1. MnCo₆Al₅ (Cmmm), (001) slab, 3 Co termination above 3 Al: r2SCAN workfunction 4.5 eV
2. Co13Ga3 (Amm2), (111) surface, ending in Co6Ga2 over Co7Ga: r2SCAN workfunction 4.8 eV
3. UPdSn (P6₃/mmc), (112̄0) slab, UPdSn termination above UPdSn: r2SCAN workfunction 3.9 eV
4. A15 Nb₃Ga, (110) slab, a half layer of Nb termination above Ga: r2SCAN workfunction 4.0 eV
5. Pt₂AuAl (P4/mmm), (101) slab, Au termination above Pt: r2SCAN workfunction 5.2 eV
6. Ag2InSnS4 (Pmn21), (100) surface, ending in InSnS2 over S: r2SCAN+rVV10 workfunction 4.7 eV
7. Cu3Zn (Pm-3m), (110) surface, ending in 2 Cu over CuZn: r2SCAN workfunction 4.4 eV
8. ε-FeSi, (110) slab, Si termination above FeSi: r2SCAN workfunction 4.9 eV
9. CaAu₄Al₈Si (P4mm), (103) slab, Al termination above Al and Au: r2SCAN workfunction 4.0 eV
10. CuAl (Pmma), (100) slab, CuAl termination above CuAl: r2SCAN workfunction 4.5 eV
11. Fe₇Co (C2/m), (112) slab, Fe₇Co termination above Fe₇Co: r2SCAN workfunction 4.9 eV
12. LaRh₂P₂ (P4/nmm), (001) slab, La termination above Rh: r2SCAN workfunction 2.6 eV